Calculated properties

Formula, Case, Method, Remark, Result
"Mo(CO)5* on a-HfO2 (6.7 OH/nm², formed via Mo(CO)6 → Mo(CO)5* + CO)", "reaction Mo(CO)5* + H2 → Mo(CO)4(H2)* + CO, 1.19 nm² cell, gas at 10 Pa", transition-state theory on rev-vdW-DF2//r2SCAN+rVV10, not checked against measurements; one patch of a glass that a learned potential made; the ligand could probably leave far faster unaided, "lg(r_net / s⁻¹) per site, competing pathways excluded, T = 150 °C -7.6; lg(r_net / s⁻¹) per site, competing pathways excluded, T = 250 °C -4.9; lg(r_net / s⁻¹) per site, competing pathways excluded, T = 350 °C -3.1; lg(r_net / s⁻¹) per site, competing pathways excluded, T = 450 °C -1.8"
clean Cu(111), "reaction [C6H6N]* + Si(NCO)4 → NCO* + [C6H6N]Si(NCO)3 at a full inhibitor layer of aniline (bound by aniline → C6H6N* + ½ H2; 5.4 per nm²), less one molecule per cell,, 1.48 nm² cell, gas at 10 Pa", transition-state theory on rev-vdW-DF2//r2SCAN+rVV10, "not checked against measurements; a higher saddle may lie on the way; a lower path may exist; an inhibitor lifts off the surface, over an unknown barrier; an unconfirmed saddle; its electronic state is in doubt; the true top may be higher; with estimated vibrations", "lg(r_net / s⁻¹) per site, competing pathways excluded, T = 150 °C -12.1; lg(r_net / s⁻¹) per site, competing pathways excluded, T = 250 °C -10.2; lg(r_net / s⁻¹) per site, competing pathways excluded, T = 350 °C -8.9"
"Si0.5Ge0.5(100)-(2×1), with one Cl on each dimer atom versus amorphous SiO2 with 4.1 OH per nm²", "initial uptake of Si3H8 with no inhibitor, precursor at 10 Pa", transition-state theory on r2SCAN+rVV10 (no better than guessing on published processes), "this method missed its lab check on sticking probabilities; first steps on ideal surfaces, not a film's selectivity; one patch of a glass that a learned potential made; the limits are for a further step that takes 1 s or no time; the slab has a lower form; this approach missed its lab check on selectivity; uptake on Cl-terminated SiGe may be too low", lower bound on log10 of the ratio of the uptake rate on Cl-terminated SiGe to that on SiO2 at 400 °C -5.0; lower bound on log10 of the ratio of the uptake rate on Cl-terminated SiGe to that on SiO2 at 500 °C -4.3; lower bound on log10 of the ratio of the uptake rate on Cl-terminated SiGe to that on SiO2 at 600 °C -3.8; high end of the range of log10 uptake rate ratios for Cl-capped SiGe over SiO2 at 400 °C -2.0; high end of the range of log10 uptake rate ratios for Cl-capped SiGe over SiO2 at 500 °C -1.7; high end of the range of log10 uptake rate ratios for Cl-capped SiGe over SiO2 at 600 °C -1.5
bare Ru(0001), "reaction Ru(acac)2(CO)2 → Ru(acac)(CO)2* + acac* (Ru(acac)2(CO)2 = bis(acetylacetonato)dicarbonylruthenium) at a full inhibitor layer of butanethiol (bound by BuSH → C4H9S* + ½ H2; 5.7 per nm²), 1.57 nm² cell, gas at 10 Pa", transition-state theory on optB88-vdW//r2SCAN+rVV10, "not checked against measurements; a structure isn't fully relaxed; a surface atom is drawn up, over an unknown barrier; from a constrained structure, not a true saddle; the final products' energy is unknown; with estimated vibrations", "lg(r_net / s⁻¹) per site, competing pathways excluded, T = 150 °C -84.7; lg(r_net / s⁻¹) per site, competing pathways excluded, T = 250 °C -69.2; lg(r_net / s⁻¹) per site, competing pathways excluded, T = 350 °C -58.6"
bare W(110), "reaction WCl5 → WCl4* + Cl* at a full inhibitor layer of butanethiol (bound by BuSH → C4H9S* + ½ H2; 6.1 per nm²), 1.48 nm² cell, gas at 10 Pa", transition-state theory on r2SCAN+rVV10, "not checked against measurements; from a constrained structure, not a true saddle; the adsorbed precursor is ionized, so this holds only at about one per cell; the inhibitors move aside, over an unknown barrier; the top may be a constrained point on the way into the layer; with estimated vibrations", "lg(k/s⁻¹) for the reaction starting from the adsorbed state, 400 °C -10.5"
hydroxylated h-La2O3(0001) with 10.0 OH nm⁻², "tricarbonyl(trimethylenemethane)ruthenium adsorbed on a full inhibitor layer of butanethiol (bound by BuSH + OH* → C4H9S* + H2O; 5.8 per nm²), less one molecule per cell,, 1.20 nm² cell", transition-state theory on HSE06-D3(BJ)//r2SCAN+rVV10, "not checked against measurements; the slab has a lower form; the surface has many forms, and lower ones may exist; with estimated vibrations", "Arrhenius activation energy for molecular desorption (250 °C) 0.52 eV; 150 °C rate constant for desorption as the intact molecule, as log10(k/s⁻¹) 11.4; 250 °C rate constant for desorption as the intact molecule, as log10(k/s⁻¹) 12.6"
hydroxylated w-ZnO(0001) with 5.6 bridging OH nm⁻², "reaction O-[C3H9Si]* + MoO2Cl2 → O-MoOCl2(O[C3H9Si])* at a full inhibitor layer of (dimethylamino)trimethylsilane (bound by SiMe3(NMe2) + H* → SiC3H9* + C2H7N; 2.8 per nm²), 1.44 nm² cell", r2SCAN+rVV10, other bonds change too; the polar slab has an unscreened field, reacting Si-O distance at the transition state (shorter of two) 1.89 Å; d_long(Si-O) of the reacting pairs at the TS 2.11 Å; Mo–O distance of the forming or breaking bond in the activated complex 1.82 Å
bare (100) face of TiN, "H2 adsorbed on a full inhibitor layer of methanesulfonic acid (bound by MeSO3H → CH3SO3* + ½ H2; 5.6 per nm²), 1.78 nm² cell", transition-state theory on rev-vdW-DF2//r2SCAN+rVV10, r2SCAN+rVV10 missed its lab check on layers' densities and losses, "150 °C rate constant for desorption as the intact molecule, as log10(k/s⁻¹) 12.9; 250 °C rate constant for desorption as the intact molecule, as log10(k/s⁻¹) 12.9; 350 °C rate constant for desorption as the intact molecule, as log10(k/s⁻¹) 12.8; 450 °C rate constant for desorption as the intact molecule, as log10(k/s⁻¹) 12.7"
"amorphous SiO2 with 4.1 OH per nm², carrying the product of O-H* + Mo(MeCp)(CO)2(NO) → O-Mo(CO)2(NO)* + MeCpH", "reaction Mo(CO)2(NO)* + H2 → Mo(CO)(NO)(H2)* + CO, 1.45 nm² cell", optB88-vdW//r2SCAN+rVV10, not checked against measurements; one patch of a glass that a learned potential made; the saddle may be that of another motion; the slab has a lower form, reaction barrier from the adsorbed state 1.64 eV; apparent activation energy relative to the separated reactants 1.38 eV
hydroxylated rutile-type SnO2(110) with 4.7 μ1-OH and 4.7 μ2-OH per nm², "reaction O-[C3H9Si]* + HfCl4 → O-HfCl3* + [C3H9Si]Cl at a full inhibitor layer of (dimethylamino)trimethylsilane (bound by SiMe3(NMe2) + H* → SiC3H9* + C2H7N; 2.3 per nm²), 1.29 nm² cell", HSE06-D3(BJ)//r2SCAN+rVV10, not checked against measurements; sensitive to the slab's thickness, "reaction energy to the adsorbed products, relative to the separated reactants -0.38 eV; ΔE, separated reactants → separated products -0.37 eV"
amorphous RuO2 film on Ru(0001) bearing 3.8 OH/nm² (model of the native oxide on Ru), "reaction Hf(NEtMe)4 → C12H31HfN4* + H* (by C-H scission; Hf(NEtMe)4 = tetrakis(ethylmethylamido)hafnium), 1.57 nm² cell", r2SCAN+rVV10, a structure isn't fully relaxed; one patch of a glass that a learned potential made, d_TS(C–H) of the bond cleaved in the reaction 1.61 Å; lower limit of the transition-state imaginary frequency 443 cm⁻¹
amorphous Al2O3 with 7.2 OH per nm², "WOCl4 adsorbed on a full inhibitor layer of (dimethylamino)trimethylsilane (bound by SiMe3(NMe2) + H* → SiC3H9* + C2H7N; 2.7 per nm²), 1.11 nm² cell", HSE06-D3(BJ)//r2SCAN+rVV10, not checked against measurements; one patch of a glass that a learned potential made; the slab has a lower form, "adsorption energy of the intact molecule, negative when bound -0.88 eV"